DFT results

Calculations on orthorhombic CsSnBr3 [Pnma] with LAK yield a hole effective mass mh* harmonically averaged over directions of 1.209 m₀.
Calculations on Ta₂Mo [Fmmm] with DFT (PBE) yield a V/N of 17.4 Å3/atom.
Calculations on SnSiO4 [P2] (-2% uniaxial strain along [010]) with DFT (PBEsol) (remark: doubtful) yield a hole effective mass mh* harmonically averaged over directions of 5.968 m₀.
Calculations on GeSiO₄ [P2₁/c] (+1% uniaxial deformation along [010]) with DFT (PBEsol) yield a conduction-band effective mass of 0.36 m₀.